First-principles data

PBEsol run on Tl2TeCl2Br4 (No. 12), In incorporated on the Tl sublattice, substitution level 1/8 finished: substitutional energy = 0.45 eV
PET-MAD-S 1.6 (machine-learned potential) run on Ta2Nb2MoP5 (No. 187), Pb incorporated on the Ta sublattice, substitution level 1/6 finished: substitutional energy = 4.88 eV
PBEsol run on Sn3SeTe2 (No. 164), P incorporated on the Se sublattice, substitution level 1/4 (remark: doubtful) finished: substitutional energy = 0.98 eV
TM run on CoAl2 (No. 123), Si incorporated on the Al sublattice, substitution level 1/16 (remark: doubtful: it includes the strain energy of another functional's geometry) finished: substitutional energy = -0.12 eV
PET-OMat-S+D3(BJ) (machine-learned potential) run on monoclinic As2Se3, Te incorporated on the Se sublattice (site 1 of 3), substitution level 1/24 finished: substitutional energy = 0.35 eV
HSE06 run on LiNbO3 (No. 6), P incorporated on the O sublattice (2-fold site), substitution level 1/18 (remark: doubtful: it includes the strain energy of another functional's geometry) finished: substitutional energy = 6.15 eV
PBEsol run on triclinic CaGe2O5, Ti incorporated on the Ge sublattice (site 2 of 3), substitution level 1/12 finished: substitutional energy = -4.28 eV
HSE06 run on V6Cr7 (No. 166), Mo incorporated on the vanadium sublattice (15-fold site), substitution level 1/24 finished: substitutional energy = 0.03 eV
HSE06 run on Cd5HgS6 (No. 3), Cl incorporated on the S sublattice (next to 4 Cd), substitution level 1/12 (remark: doubtful: it includes the strain energy of another functional's geometry) finished: substitutional energy = 0.70 eV
PBEsol run on TaNb4Si3 (No. 15), Ge incorporated on the Si sublattice (next to 8 Nb and 2 Si), substitution level 1/12 finished: substitutional energy = 0.61 eV
PBEsol run on In8As7Sb (P-4m2), Si substituting for In (next to 3 As and 1 Sb), 1 in 16 finished: substitutional energy = 1.01 eV
r²SCAN run on delafossite AgInO2 (R-3m), Ca substituting for In, 1 in 7 finished: substitutional energy = -1.48 eV
MACE-MPA-0 (machine-learned potential) run on Sc3Co2In4 (No. 174), Fe incorporated on the Co sublattice (6-fold site), substitution level 1/6 finished: substitutional energy = 0.56 eV
rVV10 run on Pd2Te2SeS, Br substituting for Se in a sheet, 1 in 4 finished: substitutional energy = -0.29 eV
r2SCAN+SOC run on Ti3Pt2Si3 (No. 63), Ta incorporated on the Ti sublattice (15-fold site), substitution level 1/18 (remark: doubtful: it includes the strain energy of another functional's geometry) finished: substitutional energy = 0.59 eV
PET-OMAD-S (machine-learned potential) run on Ag2Cu (No. 129), Pb incorporated on the Ag sublattice (13-fold site), substitution level 1/16 finished: substitutional energy = 0.67 eV
LDA run on TiNi2Al (No. 194), Tl incorporated on the Al sublattice, substitution level 1/8 (remark: doubtful: it includes the strain energy of another functional's geometry) finished: substitutional energy = 2.15 eV
TM run on body-centered cubic Au, substitutional Sn dopant, substitution level 1/54 (remark: doubtful: it includes the strain energy of another functional's geometry) finished: substitutional energy = -0.31 eV
PBEsol run on IrPdGe (No. 129), Ni incorporated on the Ir sublattice, substitution level 1/8 finished: substitutional energy = -0.87 eV
r2SCAN+SOC run on Pt3Ag (No. 139), Mg incorporated on the Ag sublattice, substitution level 1/8 (remark: doubtful: it includes the strain energy of another functional's geometry) finished: substitutional energy = -2.35 eV
PBEsol run on Cu5SnAs (P4/mmm), Pb substituting for As, 1 in 4 finished: substitutional energy = 1.09 eV
r2SCAN+SOC run on BaIrGe3 (I4mm), Sb substituting for Ge (4-fold site), 1 in 15 (remark: doubtful: it includes the strain energy of another functional's geometry) finished: substitutional energy = -0.11 eV
MACE-MPA-0 (machine-learned potential) run on Nb4VC5 (No. 12), B incorporated on the C sublattice (next to 4 Nb and 2 V), substitution level 1/15 finished: substitutional energy = -0.32 eV
PBEsol run on Ag3AsS4 (No. 31), Zn incorporated on the As sublattice, substitution level 1/4 finished: substitutional energy = 0.53 eV